Simulation summary

According to r²SCAN, Fe1 Ni15 V4 (P4/mmm) has a ρλ product along the least favorable axis of 49.5 ×10⁻¹⁶ Ω m² and a current spin polarisation P of 26 %.
According to r²SCAN, Zr6PdAl2 (P-62m) has a distance between the nearest zirconium and palladium atoms of 2.72 Å and a distance between the nearest zirconium and aluminum atoms of 2.97 Å.
At the r2SCAN+rVV10 level, C16H18CdN12O2S2 (P-1) shows a n(Cd 4d) per atom summed over filled states of 10, a VBM-referenced center of mass of the occupied Cd 4d partial DOS of -7.01 eV, a n(C 2p) per atom summed over filled states of 2.5, a VBM-referenced center of mass of the occupied C 2p partial DOS of -5.41 eV, a n(O 2p) per atom summed over filled states of 5.0 and a VBM-referenced center of mass of the occupied O 2p partial DOS of -5.02 eV.
At the r2SCAN+rVV10 level, As3 Bi4 (R-3m) (remark: metallic, and in good metals electrons carry most of the heat) shows a B/G ratio of 3.31, a longitudinal sound velocity of 2.78 km s⁻¹, a transverse acoustic velocity of 1.29 km s⁻¹, a Debye-averaged speed of sound of 1.45 km s⁻¹, a θ_Debye of 143 K and a κ_ph,min of 0.33 W m-1 K-1.
At the r²SCAN level, gold(I) phosphide (Pmmn) shows a mean Bader charge on gold atoms of -0.04 e and a mean Bader charge on phosphorus atoms of 0.11 e.
At the r²SCAN level, Ni1 Pt3 (P63/mmc) shows a volume dependence of the magnetic moment, ∂ln m/∂ln V of 1.42 and a bulk modulus of 233 GPa.
At the HSE level, Fe2 Li5 Mn3 O10 (P-1) shows a calculated smallest valence-to-conduction band separation at the same k-point of 2.92 eV.
According to r²SCAN, Zr3Au4Zn2 (C2/m) has a main component V_zz of the EFG tensor at Zn of 6.83 ×10²¹ V/m², a zinc electric field gradient (EFG) asymmetry parameter of 0.07, a Zn quadrupolar coupling constant C_Q (absolute value) of 20.2 MHz and a highest NQR transition frequency for Zn of 6.04 MHz.
According to r²SCAN, Ir1 O6 Sb1 Sr1 (P-31c) has a main component V_zz of the EFG tensor at Sr of -3.33 ×10²¹ V/m², a strontium electric field gradient (EFG) asymmetry parameter of 0.00, a Sr quadrupolar coupling constant C_Q (absolute value) of 24.5 MHz, a highest NQR transition frequency for Sr of 4.09 MHz, a main component V_zz of the EFG tensor at Sb of 6.51 ×10²¹ V/m² and an antimony electric field gradient (EFG) asymmetry parameter of 0.00.
According to HSE, Ba1 F6 Mo1 (P-1) has a calculated VBM–CBM gap of 2.24 eV.
According to r²SCAN, ScHfNi (Pnma) has a V/N of 18.5 Å3/atom.
At the HSE level, ordered InAs0.5P0.5 (P-4m2) shows a calculated smallest valence-to-conduction band separation at the same k-point of 0.89 eV and a calculated band gap including spin-orbit coupling of 0.82 eV.